Computed values

Crystal; System; Method; Remark; Conversion-step reaction energy (negative = exothermic) [eV]
bare monoclinic HfO2(-111); reaction Hf* + 2 Ga(CH3)3(g) → [2 Ga in Hf's place, with 2 CH3 adsorbed]* + Hf(CH3)4(g) at a top Hf atom (originally bonded to 6 O), 1.31 nm² cell; rev-vdW-DF2//r²SCAN+rVV10; not checked against measurements; 3.33
bare (1̄11) surface of monoclinic ZrO₂; reaction Zr* + SnCl4(g) → [1 Sn in Zr's place]* + ZrCl4(g) at a top Zr atom (originally bonded to 6 O), 1.33 nm² cell; ωB97M-V//r²SCAN+rVV10; not checked against measurements; 2.07
clean In₂O₃(111) slab with the bixbyite structure; reaction In* + HfCl4(g) → [1 Hf in In's place, with 1 Cl adsorbed]* + InCl3(g) at a top In atom (originally bonded to 5 O), 1.78 nm² cell; RPBE//r²SCAN+rVV10; not checked against measurements; -1.69
clean wurtzite ZnO(101̄0) surface; reaction Zn* + TiCl4(g) → [1 Ti in Zn's place, with 2 Cl adsorbed]* + ZnCl2(g) at a top Zn atom (originally bonded to 3 O), 1.34 nm² cell; HSE06-D3(BJ)//r²SCAN+rVV10; not checked against measurements; -2.88